DFT results

Task: estimate the HSE06 ΔSCF result for a Si atom (bonded to 4 Si at 2.32 to 2.35 Å; 1.9 Å into the Si from the interface) in a stack of nitrided SiO2/Si(001) (remark: atoms' shifts narrowly missed their lab check; one small model of the interface; the frozen core made Si's shifts 12% too large in test molecules).
Answer: Si 2p XPS peak shift towards higher binding energy from the average position inside the elemental silicon -0.15 eV

Q: What does PBE0-D3(BJ)//ωB97X-D3(BJ) give for the appearance of F⁺ from gaseous GeHFCl2 under electron impact (co-products: GeHCl2 + 2 e⁻) (remark: not checked against measurements)?
A: The thermochemical reaction threshold ΔE(0 K) is 22.53 eV.

Q: What does ωB97M-V/SMD//B3LYP-D4 give for the aqueous cleavage of the Si-O bond of Si(CH3)2-O in the ring Si(CH3)2O(SiH2O)2 (a cluster model of a low-k organosilicate) by water (3 further explicit waters, in pure water, direct path with no adduct) (remark: this method missed its lab check)?
A: The ΔE_elec of the reactant complex vs. separated reactants is -23.3 kJ mol⁻¹, the electronic energy of the transition state relative to the separated reactants (Si-O forms, Si-O breaks and 4 H transfers) is 86.2 kJ/mol and the electronic energy of the product complex relative to the isolated reactants is -31.5 kJ mol⁻¹.

Q: What does r²SCAN+rVV10 give for one HF molecule in a-SiC:H (42 at.% H, Si40C44H60) (most stable location in one simulation box, center-to-nearest-atom distance in undisturbed glass: 2.23 Å, shortest H···H contact: 1.45 Å) (remark: not checked against measurements; the glass is a bond-switching model)?
A: The gas insertion energy E_ins (w.r.t. the free gas, negative for binding) is -0.45 eV and the zero-point vibrational energy (ZPVE) correction to the solution energy is 0.06 eV.

Q: What does DFT (r2SCAN) give for a substitutional nitrogen impurity (N_O) in amorphous In-Ga-Zn-O of composition In:Ga:Zn = 2:2:1 (charge -1, as a nitride ion, with N bonded to Ga at 1.84 Å, Ga at 1.89 Å, Zn at 1.96 Å, In at 2.21 Å) (remark: a learned potential made the glass)?
A: The highest harmonic LVM wavenumber of the defect in a rigid host is 809 1/cm and the Bader charge on that N atom is -1.58 e.

Task: estimate the B2GP-PLYP-D3(BJ)//ωB97X-D3(BJ) result for the appearance of Cl⁺ from gaseous HfCl(NH2)2 under electron impact (co-products: Hf(NH2)2 + 2 e⁻) (remark: not checked against measurements; the spin-orbit correction may lower a closed shell slightly too much).
Answer: thermochemical reaction threshold ΔE(0 K) 18.10 eV

Task: estimate the HSE06-D3(BJ)//r²SCAN+rVV10 result for the reaction Y(NMe2)2* + F* + HNMe2(g) → Y(NMe2)3* + HF(g) at a top Y atom (originally bonded to 8 F) on YF3 surface with (010) orientation (1.66 nm^2 surface supercell) (remark: not checked against measurements; a state may be metastable).
Answer: energy of reaction for ligand uptake 3.31 eV

Q: What does HISS give for a vacancy of Hf in monoclinic HfO2 (space group P21/c) (net spin 1 μB at charge -1 and 0 μB at charge -2, in a metastable form at charge -2) (remark: one charge is never the lowest (negative U); one vibration describes it poorly; the host also self-traps holes; from an extrapolated curve; such barriers missed their lab check, and real ones can be far lower)?
A: The height of the crossing point above the initial-state minimum in the configuration coordinate diagram, hole capture at q = -2 is 0.27 eV.

Q: What does r²SCAN with semicore states give for an O atom (bonded to 1 In and 2 Ga at 1.89 to 2.28 Å) in amorphous form of InGaZnO4 (non-defective cell, melt-quench realization 5) (remark: such values missed their lab check; a learned potential made the glass)?
A: The ¹⁷O quadrupolar coupling constant C_Q is 3.63 MHz.

Q: What does harmonic transition-state theory on rev-vdW-DF2 give for Mo–CH2CHCHCH bond cleavage in adsorbed Mo(CH2CHCHCH), giving Mo* + CH2CHCHCH*, on Mo(110) (remark: this method missed its lab check on barriers)?
A: The log10(k1/s⁻¹), forward step, T = 200 °C is 5.3, the log10(k1/s⁻¹), forward step, T = 300 °C is 6.6, the log10(k1/s⁻¹), forward step, T = 400 °C is 7.5 and the log10 of the reverse rate constant in s⁻¹ at 300 °C, per site at unit coverages is 6.2.

Q: What does DFT (r2SCAN) give for Y on Nb's site at the top of the slip by 1/2[1-11] on (110) in Nb (space group Im-3m) (remark: not checked against measurements)?
A: The E_seg at the site nearest the fault plane, negative for binding is -0.521 eV and the change in fault energy per 1% of sites, estimated for a dilute random solid solution is -15.1 mJ/m².

Task: estimate the HSE06 on r²SCAN geometries result for a Ga atom (bonded to 4 O; to 5 O without the defect; 2.94 Å from the defect) at interstitial H (charge +1; as a hydroxyl; nearest metals Zn at 2.4 Å, In at 2.6 Å, In at 2.6 Å, Ga at 2.9 Å and Ga at 3.0 Å) in amorphous In-Ga-Zn oxide (In:Ga:Zn = 1:2:1) (remark: such values missed their lab check; a learned potential made the glass).
Answer: ⁷¹Ga quadrupolar coupling constant C_Q 6.0 MHz

Q: What does r²SCAN + T-matrix and Boltzmann transport give for a B atom occupying a Zn lattice site in wurtzite zinc oxide (space group P6_3mc, hexagonal) (+1 charge state, 1 × 10²⁰ defects per cm³, excluding phonon scattering by free carriers) (remark: this method missed its lab check on dopants that give free carriers; the defect's scattering is probably a little low)?
A: The κ_lat perpendicular to c at room temperature is 34.0 W/m-K and the lattice thermal conductivity along the c axis at room temperature is 38.1 W/m-K.

Task: estimate the DFT (r2SCAN) result for Mo_Zr at the (0001) I2 stacking fault in Zr (zirconium) (space group P6_3/mmc, hexagonal) (remark: not checked against measurements; a lower structure may be missing).
Answer: E_seg at the site nearest the fault plane, negative for binding -0.147 eV and segregation energy at the lowest-energy site near the fault (negative = bound) -0.203 eV

Q: What does harmonic transition-state theory on optB88-vdW//rev-vdW-DF2 give for the surface reaction cyclo[CH(SiCl3)CHCHCHCH](ads) → cyclo[CH(SiCl2)CHCHCHCH](ads) + Cl(ads) on ScSi(010) with Sc/Si termination (cell with c < a < b) (remark: the same calculation in rev-vdW-DF2 missed its lab check on barriers)?
A: The log10(k1/s⁻¹), forward step, T = 200 °C is 9.6, the log10(k1/s⁻¹), forward step, T = 300 °C is 10.0, the log10(k1/s⁻¹), forward step, T = 400 °C is 10.3 and the log10 of the reaction probability per gas-surface collision at 300 °C is 0.0.

Task: estimate the DFT (r2SCAN) result for HfO2, tetragonal, S.G. P42/nmc, cation sites 3.12% Al and 3.12% Nb (zero pressure, one Hf30AlNbO64 SQS) (remark: not checked against measurements; the tetragonal cell has distorted in this method).
Answer: smallest of the three pseudocubic lattice parameters 5.057 Å, intermediate pseudocubic lattice constant 5.085 Å and longest pseudocubic lattice constant 5.244 Å

Q: What does rev-vdW-DF2 give for the band of the symmetric C-H stretch of CH3 bonded to Si (one mode per cell) at the reacting site after the step SiH3CH3(g) → SiH2CH3* + H* (at two bonded surface atoms (bare Ge and bare Ge)) on otherwise H-covered Ge(110) (1.4 nm² cell) (remark: not checked against measurements; the product may have lower forms)?
A: The IR intensity per cell from the dynamic dipole normal to the surface is 1.7 km/mol.

Task: estimate the DFT (r2SCAN) result for Ge3LiSr2 (space group Fmmm, orthorhombic) (r2SCAN-relaxed structure, a < b < c).
Answer: ρ₀λ product along a (constant mean free path approximation) 59.3 ×10⁻¹⁶ Ω m², ρ₀λ product along b (constant mean free path approximation) 161 ×10⁻¹⁶ Ω m², c-axis ρ₀λ figure of merit in the constant-mean-free-path approximation 100 ×10⁻¹⁶ Ω m² and product of bulk resistivity and electron mean free path ρ0λ (constant λ, conductivity averaged over directions) 90.7 ×10⁻¹⁶ Ω m²

Q: What does transition-state theory on rev-vdW-DF2//r²SCAN+rVV10 give for the reaction [C6H18NSi2]* + MoO2Cl2 → Cl* + [C6H18NSi2]MoO2Cl* at a full inhibitor layer of hexamethyldisilazane (bound by SiMe3(NHSiMe3) → Si2C6H18N* + ½ H2; 1.7 per nm²) on clean (100) surface of TiN (1.78 nm² supercell, gas pressure 10 Pa) (remark: not checked against measurements; a lower path may exist; from a constrained structure, not a true saddle; in the adsorbed product the ligand only bridges to the surface; its electronic state is in doubt; the top may be a constrained point on the way into the layer; with estimated vibrations)?
A: The log10(net TOF / s⁻¹) at 250 °C, without competing reactions is -15.6, the log10(net TOF / s⁻¹) at 400 °C, without competing reactions is -9.1 and the log10(net TOF / s⁻¹) at 550 °C, without competing reactions is -5.0.

Q: What does r²SCAN with HSE06 band edges give for Hf on Ba's site in tetragonal BaTiO3 (space group P4mm) (in the growth that favours it most, with chemical potentials relative to the elements of -2.57 eV for Hf and -2.29 eV for Ba) (remark: the perfect host is probably unstable at 0 K; not checked against measurements)?
A: The formation energy at the VBM for charge state +2 is -4.60 eV and the defect formation energy E^f for a mid-gap Fermi level is -1.30 eV.

Task: estimate the r²SCAN+rVV10 result for the polar Pca2₁ phase of Hf0.25Zr0.75O2 with 6.25 cat.% Ba and compensating vacancies on 3.12% of O sites (zero pressure, one Zr23Hf7Ba2O62 SQS).
Answer: crystallographic density 6.969 g/cm³ and effective IR-active phonon frequency 294 1/cm

Task: estimate the r²SCAN+rVV10 result for Al on free-standing pristine graphene under +2% biaxial strain (tensile) (adatom at its adsorption site, supercell with 72 sheet atoms).
Answer: Φ (atom side) 3.66 eV

Q: What does r²SCAN molecular dynamics give for a lattice C atom given an initial recoil energy in SiC (silicon carbide) (space group F-43m, cubic) (PKA bonded to 4 Si, 184-atom supercell, 0 K, recoil along [-0.08 -1 -0.75], 33° from the direction to a bonded neighbor, impact parameter 0.5 Å relative to the C atom 3.0 Å ahead) (remark: not checked against measurements)?
A: The stored energy of the relaxed damage for a recoil energy of 29.7 eV is 6.41 eV and the stored energy of the relaxed damage for a recoil energy of 35.7 eV is 11.71 eV.

Task: estimate the PBE0-D3(BJ)/SMD//B3LYP-D4 result for Si-N bond breaking by H2O in the water-solvated Si(CH3)2(NH2)-NHSiH3 cluster model of SiCN (direct pathway with no adduct intermediate, in pure water, 3 extra water molecules treated explicitly) (remark: this method missed its lab check; a lower path may exist; ωB97M-V's Si-N barriers are far below those from measured etch rates).
Answer: ΔG‡ at 25 °C (maximum rise in G from the reactants or any prior minimum) 117.1 kJ mol⁻¹ and log10(k_Eyring/s⁻¹) per bond at 25 °C in pure water -7.7

Task: estimate the optB88-vdW//r²SCAN+rVV10 result for an inhibitor layer of methanethiol (bound by MeSH → CH3S* + ½ H2) on clean Ru(0001) (simulation cell cross-section 1.57 nm²) (remark: r2SCAN+rVV10 missed its lab check on layers' densities and losses).
Answer: reaction energy per added molecule from 5.1 to 5.7 per nm² -1.50 eV, reaction energy per added molecule from 5.7 to 6.3 per nm² -1.36 eV and reaction energy per added molecule from 6.3 to 7 per nm² -0.36 eV

Q: What does r²SCAN+rVV10 give for the reaction O-H* + MoO2Cl2 → O-MoO2Cl* + HCl at a full inhibitor layer of bis(dimethylamino)dimethylsilane (bound by SiMe2(NMe2)2 + H* → SiC4H12N* + C2H7N; 3.1 per nm²) on amorphous Ta2O5 with 4.7 OH per nm² (1.27 nm² cell) (remark: not checked against measurements; an unconfirmed saddle; one patch of a glass that a learned potential made; the slab has a lower form)?
A: The TS energy relative to separated reactants is 0.46 eV, the activation energy Ea referenced to the adsorbed state is 1.39 eV and the shift of the transition-state energy by the inhibitor, inhibited less uninhibited surface, each at its best site is 1.71 eV.

Q: What does HSE06 on r²SCAN geometries give for an H atom (neighbours Ga at 1.56 Å (which has 2 O), Ga at 1.96 Å (4 O); nearest O at 2.30 and 2.50 Å) at an O vacancy holding one H (charge 0; as H on metal; the missing O was bonded to 1 Ga and 2 Zn; nearest metals Ga at 1.6 Å, Zn at 1.7 Å, Zn at 2.3 Å, Ga at 3.2 Å and Ga at 3.4 Å) in Ga-Zn-O in the amorphous phase (Ga:Zn at. ratio 1:1) (remark: a learned potential made the glass; this form is never the stable one in HSE06)?
A: The atomic s spin population ρs in the PAW sphere is 0.039 electrons.

Task: estimate the r²SCAN ΔSCF on r²SCAN+rVV10 geometries result for an O atom (bonded to H and C, and to Ti of the surface) of intact adsorbed MeOH on clean C54-TiSi2(001) (θ = 0.64 nm⁻²) (remark: not checked against measurements; the thin slab distorts; the surface is metastable, as it has a lower form).
Answer: core-level O 1s binding-energy shift (relative to O bonded to H and C in gaseous MeOH, after adding the adsorbate-free surface's work function) -0.99 eV, initial-state part of the O 1s shift (relative to O bonded to H and C in gaseous MeOH, after adding the adsorbate-free surface's work function) 2.15 eV and final-state (screening) part of the O 1s shift (relative to O bonded to H and C in gaseous MeOH, after adding the adsorbate-free surface's work function) -3.14 eV

Task: estimate the ωB97X-D3(BJ) result for gaseous CoH2 (name: cobalt dihydride).
Answer: Hirshfeld charge on Co 0.39 e, Hirshfeld (stockholder) charge of each H atom -0.20 e, integrated spin density on the Co atom (Hirshfeld partitioning) 2.98 and Hirshfeld Nα − Nβ for each H atom 0.01

Q: What does PBEsol + defect scattering theory give for a Rh atom occupying a Cu lattice site in CuAl2 (copper dialuminide) (space group I4/mcm, tetragonal) (remark: not checked against measurements)?
A: The orientationally averaged specific residual resistivity (dilute limit) is 3.32 μΩ cm per at.%.

Q: What does ωB97M-V//r²SCAN+rVV10 give for the etch step (*Ge)2(*SiH)GeH + H2O(g) → (*Ge)2GeH(OH) + *SiH2 (H2O breaking the Ge-Si dimer bond) on Si0.5Ge0.5(100)-(2×1), with one H on each dimer atom (1.22 nm² cell) (remark: not checked against measurements; one random arrangement of the alloy)?
A: The E_ads before reaction (negative = bound) is -0.26 eV and the product energy with respect to the separated reactants is -0.12 eV.

Q: What does DFT (r2SCAN) give for an O atom (bonded to 1 In, 1 Ga and 1 Zn; 2.50 Å from the defect) at an O vacancy holding one H (charge -1; as H on metal; the missing O was bonded to 1 In, 1 Ga and 1 Zn; nearest metals Ga at 1.6 Å, In at 2.2 Å, Zn at 2.9 Å, In at 3.3 Å and In at 3.5 Å) in amorphous In-Ga-Zn oxide (In:Ga:Zn = 5:1:6) (remark: not checked against measurements; a learned potential made the glass; it may ionize in a larger cell; metals trap two of the electrons, and in HSE06 such forms are almost never as stable as charge +1; without the cell's charged background, about 0.2 eV higher per unit of positive charge; with the core hole its sign may differ)?
A: The O 1s BE shift (initial state only) vs. mean O BE of the defect-free film is 0.10 eV and the defect-induced initial-state shift in the O 1s binding energy of the same atom is -0.24 eV.